Simulation summary

| Compound | System | Functional | Remark | Result |
|---|---|---|---|---|
| β-Si3N4 (0001) with surface densities of 6.0 F and 6.0 NH per square nanometre | one impact of a neutral 25 eV Ar atom, incident along the surface normal, aim point 0.1 Å from the topmost Si, trajectory 0.93 Å from F (1.1 Å above the top) and 0.10 Å from Si (0.1 Å below the top), T = 0 K, depth measured down from the topmost host atom (negative above) | r²SCAN molecular dynamics | one trajectory, not a mean | ΔPE at 174.8 fs 8.49 eV; ΔPE at 255.8 fs 4.70 eV |
| Al_Sn in free-standing puckered monolayer SnS | - | DFT-HSE06 | such sites, shapes and spins missed their lab check | μ_spin, net, at charge -1 0.0 μB; minimum Al–S distance for defect charge -1 2.24 Å; Al Bader charge, charge state -1 2.32 e |
| the gas-phase protolysis TaH2(NH2)Cp2 + NH3 → TaH(NH2)2Cp2 + H2 | - | ωB97X-D3(BJ) | - | singlet TS entropy relative to isolated reactants (T = 298 K, p = 1 bar) -145.0 J/(mol K); change in zero-point energy on going from the free reactants to the singlet transition state -8.0 kJ mol⁻¹ |
| substitutional F on the O site in amorphous In-Zn-O (In:Zn = 1:3) | on a fourfold-coordinated O site with Zn (1.99, 2.02 Å) and In (2.13, 2.30 Å) neighbors in the defect-free host | HSE06 (relaxed in HSE06) | a learned potential made the glass; not checked against measurements; one site in one model; includes a lasting rearrangement of the glass | Fermi level, counted upwards from the conduction band minimum, at which the ion takes two electrons and parts into a neutral O vacancy and a distant ion (charge +1) 0.89 eV |